{"formula": "Ba2BiPZn", "sg": "Cmc2_1", "case": "fixed Ba2ZnAsBi cell", "xc": "WC", "DOS within ~0.2 eV of EF [states/eV per atom]": 0.241}
{"formula": "Ba2O5Pd3", "sg": "Cmmm", "case": "at a pressure of 15 GPa", "xc": "LAK", "DOS within ~0.2 eV of EF [states/eV per atom]": 0.442}
{"formula": "hexagonal OZr", "case": "at a pressure of 10 GPa", "xc": "WC", "DOS within ~0.2 eV of EF [states/eV per atom]": 0.044}
{"formula": "SnTaTi2", "sg": "P4_2/mmc", "case": "under biaxial strain of -2% in the (001) plane", "xc": "HLE17", "DOS within ~0.2 eV of EF [states/eV per atom]": 1.784}
{"formula": "Br3HgK", "sg": "Pm-3m", "xc": "PBEsol", "DOS within ~0.2 eV of EF [states/eV per atom]": 0.174}
{"formula": "PdPt7", "sg": "Fm-3m", "case": "under biaxial strain of +0.75% in the (001) plane", "xc": "TM", "DOS within ~0.2 eV of EF [states/eV per atom]": 1.847, "ΔE vs. the undeformed cell [meV per atom]": 1.283, "average in-plane stress (tensile positive) [GPa]": 1.758}
{"formula": "Ce2CuRuSi2", "sg": "P-4m2", "xc": "TASK", "DOS within ~0.2 eV of EF [states/eV per atom]": 1.236, "spin polarization near the Fermi level [%]": 58.35, "largest on-site spin moment [μ_B]": 0.959}
{"formula": "MnMoVW", "sg": "P4_2/mmc", "case": "+0.5% axial strain in the [001] direction", "xc": "r²SCAN", "DOS within ~0.2 eV of EF [states/eV per atom]": 0.371, "ΔE vs. the undeformed cell [meV per atom]": 0.408, "applied uniaxial stress (σ > 0 for tension) [GPa]": 2.130}
{"formula": "AgCu3S2", "sg": "R-3m", "xc": "LDA", "DOS within ~0.2 eV of EF [states/eV per atom]": 0.092}
{"formula": "Pt2TaW3", "sg": "Cmmm", "xc": "PBEsol", "DOS within ~0.2 eV of EF [states/eV per atom]": 0.567, "GH [GPa]": 77.77, "VRH-averaged elastic modulus E [GPa]": 214.9, "ν (Hill average)": 0.382, "polycrystalline longitudinal sound velocity [km s⁻¹]": 4.524, "polycrystalline shear wave velocity [km s⁻¹]": 1.978}
{"formula": "Al2CIn", "sg": "R-3m", "xc": "MS2", "DOS within ~0.2 eV of EF [states/eV per atom]": 0.122}
{"formula": "Al2Ga3Zr3", "sg": "Pmmm", "xc": "mBEEF", "DOS within ~0.2 eV of EF [states/eV per atom]": 0.473}
{"formula": "CaCuGa2Pd", "sg": "I-4m2", "case": "at a pressure of 10 GPa", "xc": "SCAN", "DOS within ~0.2 eV of EF [states/eV per atom]": 0.462}
{"formula": "GaNiPtRu", "sg": "F-43m", "xc": "SOGGA", "DOS within ~0.2 eV of EF [states/eV per atom]": 1.437, "average vF [10⁵ m/s]": 1.685}
{"formula": "Co5Mo", "sg": "Cmmm", "xc": "SOGGA", "DOS within ~0.2 eV of EF [states/eV per atom]": 1.293, "spin polarization near the Fermi level [%]": -27.67, "largest on-site spin moment [μ_B]": 1.160}
{"formula": "Al3Ni2Pt", "sg": "P3m1", "case": "under biaxial strain of -0.5% in the (10-10) plane", "xc": "HLE17", "DOS within ~0.2 eV of EF [states/eV per atom]": 0.430}
{"formula": "Cu3Pt2", "sg": "I4/mmm", "xc": "PBEsol", "DOS within ~0.2 eV of EF [states/eV per atom]": 0.551, "GH [GPa]": 66.83, "VRH-averaged elastic modulus E [GPa]": 181.4, "stiffness matrix element C11 [GPa]": 318.7, "stiffness matrix element C12 [GPa]": 148.1, "stiffness matrix element C13 [GPa]": 197.4}
{"formula": "Cs2F6KTi", "sg": "Fm-3m", "xc": "r²SCAN", "remark": "doubtful: the cells may be in different spin or electronic states, so their differences needn't come from the stated change", "DOS within ~0.2 eV of EF [states/eV per atom]": 0.827}
{"formula": "AlHf2Zn", "sg": "P4/mmm", "xc": "SOGGA", "DOS within ~0.2 eV of EF [states/eV per atom]": 0.785, "average vF [10⁵ m/s]": 3.699, "ΔE (vs. Pmmm phase) [meV per atom]": -6.83}
{"formula": "CuNi2Sn", "sg": "Fm-3m", "case": "at a pressure of 4 GPa", "xc": "optB88-vdW", "DOS within ~0.2 eV of EF [states/eV per atom]": 0.529, "average vF [10⁵ m/s]": 6.381}
{"formula": "CaPt2Au4", "sg": "I4/mmm", "case": "-2.4% uniaxial strain along [110]", "xc": "r²SCAN+SOC", "DOS within ~0.2 eV of EF [states/eV per atom]": 0.392}
{"formula": "Au5P2Y2", "sg": "P4/mmm", "xc": "HSE06", "DOS within ~0.2 eV of EF [states/eV per atom]": 0.364}
{"formula": "LuOSn", "sg": "P4/nmm", "xc": "SCAN+rVV10", "DOS within ~0.2 eV of EF [states/eV per atom]": 0.185}
{"formula": "WNi5Al4", "sg": "P4/mmm", "case": "-3% biaxial strain in the (001) plane", "xc": "HSE06", "DOS within ~0.2 eV of EF [states/eV per atom]": 0.378, "average in-plane stress (tensile positive) [GPa]": -5.010}
{"formula": "ordered Zr0.5Ti0.5Se1.5Te0.5", "sg": "Cm", "case": "at a pressure of 1.5 GPa", "xc": "r²SCAN+rVV10", "remark": "doubtful: the average over energy may be far from the value at the Fermi level itself, and can even change the other way", "DOS within ~0.2 eV of EF [states/eV per atom]": 0.175}
{"formula": "GdSb2Y", "sg": "R-3m", "xc": "r²SCAN", "DOS within ~0.2 eV of EF [states/eV per atom]": 0.117, "spin polarization near the Fermi level [%]": 12.69, "largest on-site spin moment [μ_B]": 6.809}
{"formula": "Ba2YZrO6", "sg": "C2/m", "case": "at 15 GPa", "xc": "PBEsol", "remark": "doubtful: the average over energy may be far from the value at the Fermi level itself, and can even change the other way", "DOS within ~0.2 eV of EF [states/eV per atom]": 1.014}
{"formula": "MgScIr4", "sg": "F-43m", "xc": "OFR2", "DOS within ~0.2 eV of EF [states/eV per atom]": 0.873}
{"formula": "GePbTm3", "sg": "Pm-3m", "xc": "r²SCAN", "DOS within ~0.2 eV of EF [states/eV per atom]": 3.003, "spin polarization near the Fermi level [%]": -95.25, "largest on-site spin moment [μ_B]": 1.557}
{"formula": "BiCu2In2Sb", "sg": "P-4m2", "case": "at a pressure of 1 GPa", "xc": "HSE06", "remark": "doubtful: the k-mesh, or the interpolation on it, may be too coarse", "DOS within ~0.2 eV of EF [states/eV per atom]": 0.376}
{"formula": "HfFeSb", "sg": "P63mc", "xc": "LDA", "DOS within ~0.2 eV of EF [states/eV per atom]": 0.809, "spin polarization near the Fermi level [%]": -55.85, "largest on-site spin moment [μ_B]": 0.843, "MAE per atom (> 0 for easy axis) [meV per atom]": -0.022, "uniaxial magnetocrystalline anisotropy constant Ku (positive for easy axis) [MJ/m³]": -0.203, "orbital moment m_orb of the most strongly magnetic element [μ_B]": 0.059}
{"formula": "Co2GePdSi2", "sg": "P4/mmm", "case": "at a pressure of 3 GPa", "xc": "r²SCAN", "DOS within ~0.2 eV of EF [states/eV per atom]": 0.354, "spin polarization near the Fermi level [%]": -11.05, "largest on-site spin moment [μ_B]": 0.757}